Computed values

r²SCAN+U predicts that BaMn3Ti18O38 in R-3 has a mass per unit volume of 4.46 g/cm³ and an energy above the lowest-energy combination of other phases of -1 meV atom⁻¹.
r²SCAN gives Co2(AsO4)Cl in No. 11 a mass per unit volume of 4.37 g/cm³, an energy above the lowest-energy combination of other phases of 17 meV atom⁻¹ and a cohesive energy (E_coh) of 4.35 eV atom⁻¹.
r²SCAN+U gives Rb2MnF5 in No. 123 a mass per unit volume of 3.52 g/cm³ and an energy above the lowest-energy combination of other phases of -7 meV atom⁻¹.
r²SCAN+rVV10 gives SbI3Br2Cl6 in No. 2 a mass per unit volume of 3.70 g/cm³, an energy above the lowest-energy combination of other phases of -3 meV atom⁻¹ and a cohesive energy (E_coh) of 2.03 eV atom⁻¹.
GGA-PBEsol predicts that D022-MgAl3 in I4/mmm has a mass per unit volume of 2.50 g/cm³, an energy above the lowest-energy combination of other phases of 18 meV atom⁻¹ and a DOS at EF of 0.39 per eV per atom.
As measured, Al2Si2O7 (metakaolinite) has a density of 2.6 g/cm³ (298 K). r²SCAN predicts that Al2Si2O7 in No. 15 has a mass per unit volume of 3.19 g/cm³, an energy above the lowest-energy combination of other phases of 8 meV atom⁻¹ and a cohesive energy (E_coh) of 6.44 eV atom⁻¹.
r²SCAN+rVV10 gives MgCd2Te3 in Cc a mass per unit volume of 5.12 g/cm³, an energy above the lowest-energy combination of other phases of 2 meV atom⁻¹ and a cohesive energy (E_coh) of 2.68 eV atom⁻¹.
r²SCAN+rVV10 predicts that SbTe in No. 164 has a mass per unit volume of 6.39 g/cm³, a cohesive energy (E_coh) of 2.76 eV atom⁻¹ and a DOS at EF of 0.019 per eV per atom.
r²SCAN predicts that MoGa4 in Im-3m has a mass per unit volume of 6.26 g/cm³, an energy above the lowest-energy combination of other phases of -41 meV atom⁻¹, a cohesive energy (E_coh) of 3.57 eV atom⁻¹ and a DOS at EF of 0.04 per eV per atom.
r²SCAN gives Ag2BeSiTe4 in No. 82 a mass per unit volume of 5.64 g/cm³, an energy above the lowest-energy combination of other phases of -1 meV atom⁻¹ and a cohesive energy (E_coh) of 3.11 eV atom⁻¹.
In the lab, Ti2TlC (P63/mmc) shows a density of 8.63 g/cm³ (theoretical density from lattice parameters). r²SCAN gives Ti2TlC in P63/mmc a mass per unit volume of 8.49 g/cm³, an energy above the lowest-energy combination of other phases of -42 meV atom⁻¹, a cohesive energy (E_coh) of 5.45 eV atom⁻¹ and a DOS at EF of 0.28 per eV per atom.
In the lab, Y2O3 (C2/m) shows a density of 5.43 g/cm³ (monoclinic). In the lab, Y2O3 (Ia-3) shows a cohesive energy of 7.257 eV per atom (heats of formation). r²SCAN predicts that monoclinic yttrium(III) oxide in No. 12 has a mass per unit volume of 5.45 g/cm³, an energy above the lowest-energy combination of other phases of 34 meV atom⁻¹ and a cohesive energy (E_coh) of 7.19 eV atom⁻¹.
r²SCAN gives Sr4Pd3Ge in Pmm2 a mass per unit volume of 5.43 g/cm³, an energy above the lowest-energy combination of other phases of 43 meV atom⁻¹, a cohesive energy (E_coh) of 3.54 eV atom⁻¹ and a DOS at EF of 0.47 per eV per atom.
When LuFeO3 (Pnma) is measured, the density is 8.46 g/cm³ (single crystal, X-ray density, X-ray diffraction). r²SCAN gives LuFeO3 in No. 185 a mass per unit volume of 7.74 g/cm³, an energy above the lowest-energy combination of other phases of -9 meV atom⁻¹ and a cohesive energy (E_coh) of 6.29 eV atom⁻¹.
Experiment gives Ca4YO(BO3)3 (Cm) a density of 3.269 g/cm³. r²SCAN predicts that yttrium calcium oxoborate in No. 8 has a mass per unit volume of 3.29 g/cm³, an energy above the lowest-energy combination of other phases of 2 meV atom⁻¹ and a cohesive energy (E_coh) of 6.54 eV atom⁻¹.
r²SCAN predicts that LiMnGe in No. 216 has a mass per unit volume of 4.15 g/cm³, an energy above the lowest-energy combination of other phases of 119 meV atom⁻¹, a cohesive energy (E_coh) of 3.08 eV atom⁻¹ and a DOS at EF of 0.22 per eV per atom.
r²SCAN gives MgTi4Co5 in No. 166 (non-spin-polarized) a mass per unit volume of 6.58 g/cm³, a cohesive energy (E_coh) of 4.61 eV atom⁻¹ and a DOS at EF of 1.281 per eV per atom.
r²SCAN gives WC-type hafnium monosulfide in No. 187 a mass per unit volume of 10.22 g/cm³, an energy above the lowest-energy combination of other phases of -152 meV atom⁻¹ and a DOS at EF of 0.06 per eV per atom.
r²SCAN gives ZnMnS2 in No. 156 a mass per unit volume of 3.73 g/cm³, an energy above the lowest-energy combination of other phases of 17 meV atom⁻¹ and a cohesive energy (E_coh) of 3.69 eV atom⁻¹.
r²SCAN gives La5Rh15B4 in No. 123 a mass per unit volume of 10.02 g/cm³, an energy above the lowest-energy combination of other phases of 33 meV atom⁻¹, a cohesive energy (E_coh) of 5.92 eV atom⁻¹ and a DOS at EF of 0.76 per eV per atom.
r²SCAN predicts that double perovskite Eu2HoTaO6 has a mass per unit volume of 8.96 g/cm³ and an energy above the lowest-energy combination of other phases of -21 meV atom⁻¹.
Experiment gives GaGeTe (R-3m) a density of 5.3 g/cm³ (rhombohedral, directly measured, below X-ray density). vdW-DF-cx predicts that alpha-gallium germanium telluride has a mass per unit volume of 5.42 g/cm³, an energy above the lowest-energy combination of other phases of 2 meV atom⁻¹ and a DOS at EF of 0.00 per eV per atom.
r²SCAN gives Zr6ZnSn in Fm-3m a mass per unit volume of 7.11 g/cm³, an energy above the lowest-energy combination of other phases of 8 meV atom⁻¹, a cohesive energy (E_coh) of 5.15 eV atom⁻¹ and a DOS at EF of 0.60 per eV per atom.
r²SCAN predicts that NaPd5Si2 in No. 71 has a mass per unit volume of 7.70 g/cm³, an energy above the lowest-energy combination of other phases of 40 meV atom⁻¹ and a DOS at EF of 0.31 per eV per atom.